Simulation summary

* hexagonal gallium mononitride, N_i–Sc_Ga, defect charge 0, electron spin 1/2, point symmetry ~C1: DD-PBE0 on HSE06 geometries total spin population on the Ga atoms 0.07 electrons, total spin population on the N atoms 0.93 electrons, total spin population on the Sc atoms 0.00 electrons